formula; space group; system; theory; remark; result
Al(CH3)3F* + RuF4* → Al(CH3)2F* + Ru(CH3)F4* on Ru(0001); -; -; harmonic transition-state theory on RPBE//rev-vdW-DF2; "a bond is so stretched that an adsorbate may be little more than its pieces; a pose with a barely broken bond is lower; the path may not begin at the reactant's pose; only an estimate, as no saddle converged; a reactant or product has no intact minimum; further bonds break past the saddle"; "lg(kf/s⁻¹) at 200 °C, site-normalised, unit coverages -2.8; lg(kf/s⁻¹) at 300 °C, site-normalised, unit coverages -0.2; lg(kf/s⁻¹) at 400 °C, site-normalised, unit coverages 1.7"
clean (0001) facet of Co; -; reaction Mo(MeCp)(CO)2(NO) → Mo(MeCp)(CO)(NO)* + CO* (Mo(MeCp)(CO)2(NO) = dicarbonyl(methylcyclopentadienyl)(nitrosyl)molybdenum), 0.84 nm² cell; r²SCAN+rVV10; -; "dTS(Mo–C) of the bond cleaved in the reaction 2.91 angstrom; lower bound on the imaginary frequency of the transition state 116 1/cm"
polar o-phase (Pca21) ZrO2 (001) film with 4 layers of metal ions and vacuum on both sides; -; polar axis c, in-plane lattice relaxed, with areas as cut, bare, faces named by its polarization as cut; r²SCAN on r²SCAN+rVV10 geometries; "not checked against measurements; the film left that phase as it relaxed, and what it became depends on the search"; "surface excess energy per unit area relative to the parent crystal, averaged over both sides 0.897 J/m^2; relative energy ΔE referenced to monoclinic P21/c bulk 423.7 meV per cation; vacuum level offset ΔE_vac (positive polar face minus negative polar face) 0.00 eV"
amorphous TiO2 with 4.1 OH per nm²; -; "reaction O-H* + Hf(NMe2)4 → O-Hf(NMe2)3* + HNMe2 (Hf(NMe2)4 = tetrakis(dimethylamido)hafnium) at a full inhibitor layer of aniline (bound by aniline + OH* → C6H6N* + H2O; 2.7 per nm²), 1.46 nm² cell, gas at 10 Pa"; transition-state theory on rev-vdW-DF2//r²SCAN+rVV10; "not checked against measurements; a surface atom is drawn up, over an unknown barrier; one patch of a glass that a learned potential made; with estimated vibrations"; "log10(k_−1/s⁻¹) for the reverse step at 250 °C 5.2; kB T² d ln k_des/dT for the gaseous product at 250 °C 1.22 eV; log10 of the rate coefficient for desorption of the gaseous product in s⁻¹ at 250 °C 6.2"
uncovered (110) face of molybdenum; -; "surface Mo atom (bonded to 10 Mo, and to Ru of the adsorbate; level with the adsorbate-free surface's top heavy atom; one of 2 alike) beside intact adsorbed Ru(EtCp)2, coverage 0.89 per nm²"; r²SCAN ΔSCF on r²SCAN+rVV10 geometries; "its lab check passed, but had no case like this; partly dissociated, with a bond stretched by over 18%"; "Mo 3d5/2 BE (vs. EF, one-point calibration to experiment) 227.65 eV; Mo 3d5/2 binding energy shift relative to the substrate peak -0.24 eV; initial-state component of the Mo 3d5/2 binding energy shift with respect to the substrate line -0.12 eV; Mo 3d5/2 final-state shift vs. the substrate line -0.12 eV"
Os2Al3; I4/mmm; Cl_i; r²SCAN + defect scattering theory; not checked against measurements; "orientationally averaged specific residual resistivity (dilute limit) 72.1 μΩ cm per at.%; a-axis residual resistivity per atomic percent in the dilute limit 28.3 μΩ cm per at.%; specific residual resistivity along the c axis (dilute limit) 160 μΩ cm per at.%"
3C-SiC; -; Ga_C; r2SCAN meta-GGA; "this charge state isn't settled; may be far off, from a poor partition"; "QTAIM charge of the Ga atom with the defect in the +3 charge state -0.24 e; QTAIM charge of the Ga atom with the defect in the +2 charge state -0.40 e; QTAIM charge of the Ga atom with the defect in the +1 charge state -0.70 e"
bare W(110) versus amorphous Si3N4 with 4.3 NH2 and 4.3 NH per nm²; -; "initial uptake of methoxo(methyl)bis(methylcyclopentadienyl)hafnium after the inhibitor bis(dimethylamino)dimethylsilane (100 Pa; a full layer wherever it stays), precursor at 10 Pa"; transition-state theory on rev-vdW-DF2//r²SCAN+rVV10 (no better than guessing on published processes); "this method missed its lab check on sticking probabilities; first steps on ideal surfaces, not a film's selectivity; one patch of a glass that a learned potential made; the slab has a lower form; this approach missed its lab check on selectivity; uptake on W(110) may be too high"; "log10 of the uptake rate ratio of W(110) to Si3N4 at 150 °C -3.6; log10 of the uptake rate ratio of W(110) to Si3N4 at 250 °C -2.8; log10 of the uptake rate ratio of W(110) to Si3N4 at 350 °C -2.2"
gaseous Zr(NH2)3; -; name: triamidozirconium; ωB97M-V//ωB97X-D3(BJ); -; "Zr 4d character of the orbital vacated on vertical ionization 63 %; Zr 5s character of the orbital vacated on vertical ionization 33 %; RMS radius of the vertically ionized orbital 1.7 angstrom"
dissociation of Mo(NH2)(CO)4* into Mo(NH2)(CO)3* and CO* on Mo/N-terminated β-Mo2N(001); -; -; r²SCAN+rVV10//rev-vdW-DF2; this method puts whole depositions too far uphill; energy of reaction with all species adsorbed separately -0.29 eV
bulk GaF3; R-3c; etch reaction GaF3(s) + Hhfac(g) → GaF2(hfac)(g) + HF(g); RPBE//r²SCAN+rVV10; only r2SCAN+rVV10 has a lab check's verdict; overall ΔE per removed atom 0.64 eV
the reaction Al(N(CH3)2)2* + RuCl2(CO)3* → Al(N(CH3)2)2Cl* + RuCl(CO)3* on Al-terminated RuAl(100); -; -; optB88-vdW//rev-vdW-DF2; this method puts whole depositions too far uphill; energy of reaction with all species adsorbed separately -1.24 eV
amorphous SiO2 with one OH group to six Si, containing one interstitial Ru atom; -; Fermi level at mid-gap; PBEsol on r²SCAN geometries; "not checked against measurements; the glass is a bond-switching model; this method may prefer other sites"; equilibrium charge state 0.00 e
a shorted capacitor of polar (Pca21) Hf0.5Zr0.5O2 (001) between Mo(110) electrodes; -; 8 cation planes thick, ordered alloy, bcc Mo strained to fit the film, abrupt single-domain model, polarization counted from cubic fluorite, with Nb in place of all the outermost cations and 1/2 O added for each outermost cation at its top interface, at the top electrode; LDA on r²SCAN+rVV10 geometries; "the same calculation in r2SCAN+rVV10 missed its lab check; includes any change in the interface's bonding"; change in the interfacial barrier EC − EF on ferroelectric switching (P away from minus toward the electrode) 0.41 eV
wurtzite CoO(0001) with 5.7 bridging OH per nm² (a model of native cobalt oxide); -; "bis(ethylcyclopentadienyl)ruthenium adsorbed on a full inhibitor layer of acetylacetone (enol) (bound by Hacac + OH* → C5H7O2* + H2O; 2.8 per nm²), 1.40 nm² cell"; HSE06-D3(BJ)//r²SCAN+rVV10; not checked against measurements; adsorption energy for molecular (undissociated) adsorption, negative if favourable -0.75 eV
8-formula-unit cell of α-PbO2-phase TiO2 containing 1 Dy and 1 Ta in place of Ti atoms; -; lowest arrangement found, stress-free; HSE06 on r²SCAN+rVV10 geometries; "the same calculation in r2SCAN+rVV10 missed its lab check; the α-PbO2-type cell is partly reconstructed; these methods wrongly put other TiO2 phases below rutile; the α-PbO2-type cell's phonons weren't tested"; ΔE vs. rutile -50.6 meV per formula unit
the aqueous cleavage of the Si-N bond of Si(NH2)2F-NHSiH3 (a cluster model of silicon nitride) by HF with H3O⁺; -; 3 further explicit waters, etchant at 1 mol/L, its parts already together, associative path; B3LYP-D4/C-PCM; "this method missed its lab check; probably overstates the barrier, as another protonated group would leave first; ωB97M-V's Si-N barriers are far below those from measured etch rates"; ΔG at 25 °C from the lower to the upper of the two points defining the ωB97M-V barrier 30.2 kJ/mol
NiAl; Pm-3m; free-standing 1.82 nm thick (110) film, 9 atomic layers, with 8.6 N atoms/nm² adsorbed in an ordered layer on the top face; RPBE on rescaled r²SCAN geometries; this method missed its lab check on elements' work functions; mean work function φ (upper and lower surfaces) 5.14 eV
amorphous ternary oxide containing indium and gallium in a mole ratio of 1 to 2; -; "Ga atom (bonded to 4 O; 2.67 Å from the defect) at interstitial H (charge +1; as a hydroxyl; nearest metals Ga at 2.3 Å, In at 2.5 Å, Ga at 2.7 Å, Ga at 2.8 Å and In at 3.1 Å)"; r2SCAN meta-GGA; "not checked against measurements; a learned potential made the glass; without the cell's charged background, about 0.2 eV higher per unit of positive charge; with the core hole its sign may differ"; "initial-state ΔBE(Ga 1s) vs. the Ga mean in the defect-free film -0.21 eV; initial-state chemical shift of the Ga 1s XPS binding energy from the same atom's defect-free value -0.06 eV"
low-density a-InGaZnO4 (ρ = 5.53 g/cm³); -; "O atom (bonded to 1 In and 2 Ga; 3.58 Å from the defect) at interstitial H (charge -1; as a hydroxyl; nearest metals In at 2.5 Å, In at 2.7 Å, Zn at 2.7 Å, In at 2.7 Å and In at 2.9 Å)"; LAK on r²SCAN geometries; "such values missed their lab check; a learned potential made the glass; metals trap two of the electrons, and in HSE06 such forms are almost never as stable as charge +1; includes a lasting rearrangement of the glass"; nuclear quadrupole coupling constant C_Q of ¹⁷O 4.92 MHz
Si(111) with one H on each top Si atom; -; etch step (*Si)3SiH + H2O(g) + H2O(g) → (*Si)3Si(OH) + H2(g) + H2O(g) (H2O replacing H, with a second H2O as the proton's relay), 1.15 nm² cell; ωB97M-V//r²SCAN+rVV10; r2SCAN+rVV10 missed its lab check on barriers; "activation barrier relative to the adsorbed state 1.47 eV; transition-state energy relative to the separated reactants 0.99 eV; reverse activation energy from the adsorbed products 1.85 eV; overall energy barrier, desorption included (largest energy rise from any state to any later state) 1.47 eV"
HfZrO4; Cmmm; B_O, on the 4j site with 2 Hf + 1 Zr neighbours at a mean 2.10 Å; r²SCAN with HSE06 band edges; -; "zero-phonon transition energy for hole capture by the q = +3 defect 2.96 eV; relaxation energy for hole capture in charge state +3 1.50 eV; mean phonon energy ħω for hole capture at q = +3 74 meV; lower bound on the electron–phonon coupling strength (Huang–Rhys S) for hole capture at defect charge +3 20.1; classical activation barrier to radiationless hole capture at a centre of charge +3 0.36 eV; photoluminescence linewidth at 300 K for recombination of a valence-band hole with the defect in charge state +3 0.83 eV"
neutral Be atom interacting with a neutral Ar atom in vacuum; -; lowest electronic state found, spin-unrestricted; scalar-relativistic r²SCAN; -; "number of excess majority-spin electrons at a distance of 0.3 Å 2; number of excess majority-spin electrons at a distance of 0.35 Å 2; number of excess majority-spin electrons at a distance of 0.4 Å 2; number of excess majority-spin electrons at a distance of 0.45 Å 2; number of excess majority-spin electrons at a distance of 0.5 Å 2; number of excess majority-spin electrons at a distance of 0.6 Å 2"
amorphous InGaZnO_x (In/Ga/Zn molar ratio 3/1/1); -; "In atom (neighbours O at 2.00, 2.05, 2.08 and 2.14 Å; nearest metal Zn at 2.86 Å; 2.61 Å from the defect) at interstitial H (charge +1; as a hydroxyl; nearest metals In at 2.6 Å, In at 2.7 Å, In at 2.8 Å, Ga at 2.8 Å and In at 3.0 Å)"; HSE06 on r²SCAN geometries; "such values missed their lab check, which had only other elements; a learned potential made the glass"; "¹¹⁵In NQCC (C_Q) -319 MHz; electric-field-gradient (EFG) asymmetry η 0.45"